{"formula": "diamond cubic silicon", "sg": "Fd-3m, #227", "case": "substitutional Ir atom (Ir(Si)), lowest-energy configuration for each charge state", "experiment": "Si (Fd-3m): defect level below the conduction band 0.24 eV (for Ir, acceptor, substitutional, DLTS)", "xc": "HSE06", "remark": "the spin is unsure", "(0/-) level relative to the valence band maximum [eV]": 0.93, "pressure coefficient of ε(0/-1) − EV [meV/GPa]": -8, "d[EC − ε(0/-1)]/dP [meV/GPa]": -10}
{"formula": "rhodium", "sg": "Fm-3m, #225", "case": "isolated 0.66 nm thick (111) slab, 3-atomic-layer slab, ordered H adsorption on the top side at a coverage of 8 × 10¹⁴ atoms/cm²", "xc": "RPBE on rescaled r2SCAN geometries", "remark": "functionals differ widely on its moments", "largest atomic moment, m_max [μ_B]": 0.00}
{"formula": "W(110) (clean surface)", "case": "F atom (in F4Mo; bonded to Mo, and to W of the surface; one of 3 alike) of reacted MoF6 (split into F4Mo (on W) and 2 × F (on W)), surface coverage 0.88 nm⁻²", "xc": "PBEsol ΔSCF on r2SCAN+rVV10 geometries", "remark": "its lab check passed, but had no case like this; other products may be lower", "EB(F 1s) (EF = 0, calibrated to one experimental line) [eV]": 684.67}
{"formula": "a-InGaZnO4 obtained at a quenching rate of 270 K ps⁻¹", "case": "O atom (neighbours Ga at 1.85 Å (which has 3 O), Zn at 1.94 Å (4 O), In at 2.19 Å (6 O), Zn at 2.34 Å (4 O); 2.92 Å from the defect) at an O vacancy (charge +1; the missing O was bonded to 2 Ga and 1 Zn; nearest metals Ga at 1.8 Å, Ga at 2.0 Å, Zn at 2.5 Å, Zn at 3.1 Å and In at 3.3 Å)", "xc": "r²SCAN", "remark": "a learned potential made the glass; this form is never the stable one in HSE06", "atomic s spin population ρs in the PAW sphere [electrons]": 0.003, "p-orbital spin population in the atom's PAW sphere [electrons]": 0.037}